DFT results

Task: estimate the MEAM (force field) result for MnFe6Co (P4/mmm) (remark: without LO-TO splitting).
Answer: highest zone-center phonon frequency 285 cm-1

Task: estimate the PET-MAD-S 1.6 (machine-learned potential) result for Hg4CdS3Se2 (R3m) (remark: without LO-TO splitting).
Answer: highest zone-center phonon frequency 226 cm-1